Simulation summary

LiAgPb2Te2F2 (P-4m2) / HSE06 / alloy formation enthalpy from the P4/nmm parent compounds AgPbTeF and LiPbTeF -5.268 meV per atom